* bare (100) face of MgO, intact adsorbed Ti(OiPr)4, areal coverage of 0.57 per square nanometer: r2SCAN on r2SCAN+rVV10 geometries vacuum level with the adsorbate relative to that of the adsorbate-free surface -0.21 eV
* alpha-TeO2 (space group P41212), Gd on Te's site: r2SCAN with HSE06 band edges (remark: the host's gap may be too narrow; the carriers probably lie mostly on the host's atoms; this method missed its lab check; 4f levels left out) charge-state transition level (2+/1+) referenced to the VBM 0.78 eV, charge-state transition level (2+/1+) under the CBM 3.38 eV, charge-state transition level (1+/1-) referenced to the VBM 1.00 eV, charge-state transition level (1+/1-) under the CBM 3.16 eV
* α-cristobalite SiO2(101) with 4.9 single silanols per nm², Hf atom (in C6H16HfN2O; bonded to O and 2 N, and to 2 O of the surface) of the adsorbed product of the step O-Hf(NEtMe)3* + O → O-HfO(NEtMe)2* + NEtMe (earlier: Hf(NEtMe)4 binds at O-H and loses NEtMe as HNEtMe), coverage 0.61 per nm²: r2SCAN+rVV10 (remark: the product may have lower forms) length of the Hf–O bond 1.87 angstrom, d_min(Hf–N) 2.05 angstrom, distance from Hf to its farthest bonded N neighbor 2.16 angstrom, shortest adsorbate–surface Hf–O distance 2.00 angstrom, longest Hf–O(surf) bond length 2.43 angstrom, height h above the top non-H atom of the adsorbate-free slab 1.1 angstrom
* bare, unpassivated (001) surface of the monoclinic polymorph of HfO₂, C atom (bonded to H and 2 C, and to Hf of the surface; one of 2 alike) of intact adsorbed Ru(EtCp)2, areal coverage of 0.95 per square nanometer: r2SCAN on r2SCAN+rVV10 geometries (remark: the surface is metastable, as it has a lower form; partly dissociated, with a bond stretched by over 18%; a bond of the surface opens) ground-state partial charge on C from Bader analysis -0.19 e, Bader charge of C with the core hole (hole charge included) -1.26 e, Bader electrons gained by the adsorbate upon core-hole creation (overestimates the charge transfer) 0.20, initial-state ΔBE(C 1s) range across like atoms (max − min) 0.12 eV